First-principles data

formula & space group & system & functional & outer atoms move out from slab middle (Rb) [Å] \\
\hline
Rb2SnAs2 & Ibam & (110) surface, ending in Rb over As & r2SCAN+rVV10 & -0.16 \\